First-principles data

- C2 Hf1 Ta2(010) slab (Immm), 6.5-Å-thick slab: r2SCAN+D3(BJ)+SOC calculated band gap 0.00 eV
- Au2 In3 Pt1 Y3(10-10) slab (P-62m), 13.3-Å-thick slab: vdW-DF3-opt1 (remark: doubtful: it includes the strain energy of another functional's geometry) specific surface energy 1.52 J/m^2